First-principles data

diffusion of the pair of substitutional S and a vacancy on Si sites along the coincidence interface of Si-terminated NiSi2(111) with Si-terminated 3C-SiC(111), periodic interface cell with 9:13 surface cells, 13.9° between the lattices, SiC strain 2.9% × 2.9% / DFT-PBEsol (remark: the same calculation in r2SCAN missed its lab check; an idealized interface) / migration barrier (along [-101]): 2.10 eV / migration barrier (along [1-21]): 2.10 eV / migration barrier in the easiest direction minus the bulk's: 0.70 eV / migration barrier in the easiest direction minus the bulk's, plus the segregation energy: 0.02 eV
ZrC (Fm-3m), Os migration by the interstitial mechanism / DFT-r2SCAN (remark: not checked against measurements) / migration barrier (in all three dimensions): 1.03 eV / solution energy at the highest saddle (against bulk Os): 9.23 eV
cubic boron nitride, Ni_i migration, path: the lowest for long-range travel, charge 0 / DFT-r2SCAN (remark: not checked against measurements) / migration barrier: 1.31 eV / migration volume (positive if pressure raises the barrier): -0.1 Å³ / slope of the migration barrier with tensile biaxial strain in the (001) plane (minimum over orientations): -2 meV/% / slope of the migration barrier with tensile biaxial strain in the (001) plane (maximum over orientations): 9 meV/% / slope of the migration barrier with tensile strain under uniaxial stress along [110] (minimum over orientations): -153 meV/% / slope of the migration barrier with tensile strain under uniaxial stress along [110] (maximum over orientations): 151 meV/%
diffusion of the interstitial N along the coincidence interface of Al3Sc(111) with N-terminated TiN(111), periodic interface cell with 1:4 surface cells, 0° between the lattices, TiN strain -3.4% × -3.4% / RPBE (remark: the same calculation in r2SCAN missed its lab check; an idealized interface) / migration barrier (along [10-1]): 0.26 eV / migration barrier (along [-12-1]): 0.26 eV / migration barrier in the easiest direction minus the bulk's: -0.64 eV / migration barrier in the easiest direction minus the bulk's, plus the segregation energy: -0.82 eV
Nb4N3 (I4/mmm, no. 139), Ir_i migration / PBEsol on r2SCAN geometries (remark: not checked against measurements) / migration barrier (within the (001) plane): 3.36 eV / upper bound on the migration barrier (in all three dimensions): 4.25 eV / solution energy at the highest saddle (against bulk Ir): 8.06 eV
NbC (Fm-3m), Cr migration by the vacancy mechanism, on Nb's site, paired with a vacancy of Nb / optB86b-vdW on r2SCAN geometries (remark: not checked against measurements; activation energies built on it missed their lab check) / migration barrier (in all three dimensions): 4.49 eV / top of the highest hop in which the guest moves (above the lowest guest-vacancy pair): 3.10 eV
MoP (P-6m2), Cd migration by the interstitial mechanism / DFT-r2SCAN (remark: not checked against measurements) / migration barrier (within the (001) plane): 1.12 eV / migration barrier (in all three dimensions): 2.17 eV / solution energy at the highest saddle (against bulk Cd): 9.22 eV / energy of the true interstitial above the lowest form, where it takes a host atom's site: 0.85 eV / migration barrier as a true interstitial, never resting on a host atom's site: 1.32 eV
Re (rhenium) (P63/mmc, no. 194), vacancy-mediated migration of manganese, Re-site substitutional–vacancy pair, vacancy also on the Re site / RPBE on r2SCAN geometries (remark: not checked against measurements) / migration barrier (in all three dimensions): 1.52 eV / top of the highest hop in which the guest moves (above the lowest guest-vacancy pair): 1.18 eV / solute-vacancy binding energy (positive if they attract): 0.08 eV
PtAl2 (Fm-3m), Be migration by the vacancy mechanism, on Al's site, paired with a vacancy of Al / PBEsol on r2SCAN geometries (remark: not checked against measurements; activation energies built on it missed their lab check) / migration barrier (in all three dimensions): 0.87 eV / top of the highest hop in which the guest moves (above the lowest guest-vacancy pair): 0.87 eV
diffusion of the pair of substitutional S and a vacancy on Al sites along the coincidence interface of Al3Sc(111) with N-terminated WC-type TaN(0001), periodic interface cell with 1:4 surface cells, 0° between the lattices, TaN strain -1.6% × -1.6% / DFT-r2SCAN (remark: this method missed its lab check; an idealized interface; a lower path may exist) / migration barrier (along [10-1]): 1.63 eV / migration barrier (along [-12-1]): 1.63 eV / migration barrier in the easiest direction minus the bulk's: 0.23 eV / migration barrier in the easiest direction minus the bulk's, plus the segregation energy: -0.89 eV
Ru2Al3 (I4/mmm, no. 139), vacancy-mediated migration of silver, Al-site substitutional–vacancy pair, vacancy also on the Al site / optB86b-vdW on r2SCAN geometries (remark: not checked against measurements; an upper bound; activation energies built on it missed their lab check) / migration barrier (within the (001) plane): 0.98 eV / upper bound on the migration barrier (in all three dimensions): 2.46 eV / top of the highest hop in which the guest moves (above the lowest guest-vacancy pair): 0.12 eV
HfC (Fm-3m), Nb migration by the vacancy mechanism, on Hf's site, paired with a vacancy of Hf / RPBE on r2SCAN geometries (remark: not checked against measurements; activation energies built on it missed their lab check) / migration barrier (in all three dimensions): 5.89 eV / top of the highest hop in which the guest moves (above the lowest guest-vacancy pair): 5.89 eV
interstitial Cl atom diffusing along the (11-22) twin boundary of WC-prototype TaN / DFT-r2SCAN (remark: not checked against measurements) / migration barrier (along [1-100]): 3.05 eV / migration barrier (along [11-2-3]): 0.45 eV
Mo2C (molybdenum hemicarbide) (Pbcn, no. 60), Zn_i migration, axes a < c < b / optB86b-vdW on r2SCAN geometries (remark: not checked against measurements) / migration barrier (along [001]): 1.47 eV / migration barrier (in all three dimensions): 2.44 eV / solution energy at the highest saddle (against bulk Zn): 5.74 eV
TiB2 (titanium diboride) (P6/mmm, no. 191), vacancy-mediated migration of beryllium, Ti-site substitutional–vacancy pair, vacancy also on the Ti site / RPBE on r2SCAN geometries (remark: not checked against measurements; activation energies built on it missed their lab check) / migration barrier (within the (001) plane): 4.53 eV / upper bound on the migration barrier (in all three dimensions): 8.24 eV / top of the highest hop in which the guest moves (above the lowest guest-vacancy pair): 4.53 eV
MgO (magnesium monoxide) (Fm-3m, no. 225), Ni_i migration, path: the lowest for long-range travel, charge +2 / DFT-PBEsol (remark: not checked against measurements) / migration barrier: 0.40 eV